Si dangling bond (backed by three N) near the interface of SiO2 on Si3N4 (model 2), within non-crystalline Si3N4, 2.3 Å from interface no. 1 by HISS (remark: one site in one model; shallow levels aren't counted) => stable charge state at the a-Si3N4 VBM 1 e, stable defect charge for the Fermi level at the bottom of the conduction band of amorphous Si3N4 -1 e